{"formula": "PbTe5Zn4", "sg": "R3m, rhombohedral", "xc": "DFT (PBEsol)", "harmonic average of the effective mass of holes over crystal directions [m₀]": 0.327}
{"formula": "Li2P3", "sg": "C2/m", "xc": "PBE+D3(BJ)", "harmonic average of the effective mass of holes over crystal directions [m₀]": 0.749}
{"formula": "rhombohedral KNbO3", "sg": "R3m", "case": "+0.5% uniaxial strain along [11-20]", "xc": "RPBE", "remark": "doubtful", "harmonic average of the effective mass of holes over crystal directions [m₀]": 1.685}
{"formula": "GaN6Sc5", "sg": "C2/m, monoclinic", "case": "in the unit cell of Sc5InN6", "xc": "DFT (PBE)", "harmonic average of the effective mass of holes over crystal directions [m₀]": 0.440}